DFT results

* TaSi₂C₃ [P3m1]: LDA+SOC mean density of states in a window of roughly ±0.2 eV centred on EF 0.417 states/eV per atom
* Al₄PNSb₂ [P-4m2]: DFT (r2SCAN) mean density of states in a window of roughly ±0.2 eV centred on EF 0.071 states/eV per atom
* Ni₃SnN [Pm-3m]: DFT (r2SCAN) mean density of states in a window of roughly ±0.2 eV centred on EF 0.637 states/eV per atom
* RhPt₂Sn [P4/mmm], +2.4% strain along the [110] axis, no transverse cell relaxation: r²SCAN+SOC mean density of states in a window of roughly ±0.2 eV centred on EF 0.610 states/eV per atom, average Fermi velocity 2.937 10⁵ m/s, elastic strain energy 9.426 meV/atom, uniaxial stress (tension positive) 7.478 GPa
* PtPd3 [P-6m2], on the lattice of PtAu3: hybrid DFT (HSE06) mean density of states in a window of roughly ±0.2 eV centred on EF 1.659 states/eV per atom, average Fermi velocity 2.981 10⁵ m/s
* TiMoSi₂C₄ [P3m1], external pressure of 12 GPa: DFT (r2SCAN) mean density of states in a window of roughly ±0.2 eV centred on EF 0.217 states/eV per atom
* Ca₂PtGaO₆ [R-3], external pressure of 16 GPa: DFT (LDA) mean density of states in a window of roughly ±0.2 eV centred on EF 0.476 states/eV per atom
* CoCuAl [I4mm], -3.6% uniaxial strain along [110]: DFT (r2SCAN) mean density of states in a window of roughly ±0.2 eV centred on EF 0.468 states/eV per atom, average Fermi velocity 4.098 10⁵ m/s, directionally averaged bare plasma frequency 4.647 eV, orientationally averaged ρλ figure of merit 11.02 10⁻¹⁶ Ω m², elastic strain energy 10.13 meV/atom, uniaxial stress (tension positive) -7.495 GPa